Simulation summary

Compound, Space group, Case, Method, Mean distance to the nearest neighbour [Å], Distance between the film's outermost nuclei [Å], Shortest distance between two atoms [Å]
PtPdSi4, R-3m, "(11-20)-oriented surface, 6.1 Å thick film", r2SCAN meta-GGA, 2.459, 4.294, 2.402
RhAg8, I4/mmm, "(001) surface, 8.1 Å film", r2SCAN meta-GGA, 2.801, 6.164, 2.779
ScPdCu, Cmcm, "(100) surface, 6.4 Å film", r2SCAN meta-GGA, 2.614, 4.186, 2.556
Pd4AuSn, C2/m, "(100)-oriented surface, 12.5 Å thick film", r2SCAN meta-GGA, 2.741, 10.98, 2.702
KCoCl3, P63/mmc, "(10-10) surface, 5.9 Å film", HSE06 hybrid DFT, 2.588, 3.815, 2.429
ZrAu2Al2, P4/nmm, "(100)-oriented surface, 4.1 Å thick film", r2SCAN meta-GGA, 2.523, 3.384, 2.442
WMoGeSi3, Cmcm, "(010) surface, 7.9 Å film", r2SCAN meta-GGA, 2.537, 7.010, 2.438
Sc6C2Bi3, I4/mmm, "(101)-oriented surface, 8.7 Å thick film", r2SCAN meta-GGA, 2.397, 7.821, 2.061